According to r2SCAN+rVV10, an unsupported (001) nanosheet comprising 8 cationic layers of orthorhombic Pca21-Hf0.5Zr0.5O2 (polar axis c, Hf and Zr in alternate planes, with 1 × (F⁻ added on the positive face and O replaced by F on the negative face) per 26 Å² cell) (remark: not checked against measurements) has an effective coordination number (ECoN) of cation layer 7 from the positive polar face of 6.7 and an effective coordination number (ECoN) of cation layer 8 from the positive polar face of 5.8. At the r2SCAN+rVV10 level, an unsupported (011) nanosheet comprising 8 cationic layers of orthorhombic Pca21-HfO2 (polar axis c, with 3 H2O taken up on each face and 1 × (H⁺ taken off on the positive face and H⁺ added on the negative face) per 37 Å² cell) (remark: not checked against measurements) shows an effective coordination number (ECoN) of cation layer 7 from the positive polar face of 6.8 and an effective coordination number (ECoN) of cation layer 8 from the positive polar face of 6.3. At the r2SCAN+rVV10 level, a free-standing (101) film of 8 cation layers cut from polar orthorhombic (Pca21) ZrO2 (polar axis c, with 3 HCl taken up on each face per 37 Å² cell) (remark: not checked against measurements; it may have no barrier to the lower form; only metastable) shows an effective coordination number (ECoN) of cation layer 7 from the positive polar face of 6.6 and an effective coordination number (ECoN) of cation layer 8 from the positive polar face of 6.1.